DFT results

| Compound | Symmetry | System | Method | Remark | Result |
|---|---|---|---|---|---|
| K2MgAu9 | No. 47 | (110)-oriented surface | RPBE | on the KAu side of (110), next to Au, K and Mg | RPBE energy barrier for O2 dissociation from the molecularly adsorbed state 0.30 eV; final-state energy EFS for O2 dissociation (adjacent fragments, RPBE) -1.93 eV |
| Sc2Hf8Sn2N9 | No. 166 | (0001)-oriented surface | RPBE | on (0001), next to Sn | RPBE energy barrier for O2 dissociation from the molecularly adsorbed state 0.35 eV; final-state energy EFS for O2 dissociation (adjacent fragments, RPBE) -2.72 eV |
| MnP-type PtGe | No. 62 | (011)-oriented surface | RPBE | on (011), next to Ge | RPBE energy barrier for O2 dissociation from the molecularly adsorbed state 0.30 eV; ETS for O2 dissociation in RPBE -0.26 eV; final-state energy EFS for O2 dissociation (adjacent fragments, RPBE) -1.51 eV |